Calculated properties

VRhO$_4$ [Cmcm, no. 63]; r2SCAN shifted to the HSE06 gap; refractive index n$_a$ at 589 nm 2.57; refractive index n along [010] at λ = 589 nm 2.76; refractive index for 589 nm light polarised parallel to the c-axis 2.62
CeCsSe$_2$ [P6$_3$/mmc, no. 194]; r2SCAN+rVV10 shifted to the HSE06 gap; index of refraction at 589 nm for light polarized perpendicular to the c-axis 2.20; refractive index for 589 nm light polarised parallel to the c-axis 2.12